| Compound | System | Theory | Remark | ¹¹⁵In quadrupolar coupling constant C_Q [MHz] |
|---|---|---|---|---|
| amorphous In2O3 | In atom (bonded to 5 O; 3.35 Å from the defect) at interstitial H (charge +1; as a hydroxyl; nearest metals In at 2.5 Å, In at 2.6 Å, In at 2.7 Å, In at 2.8 Å and In at 3.0 Å) | HSE06 on r²SCAN geometries | such values missed their lab check, which had only other elements; a learned potential made the glass | 318 |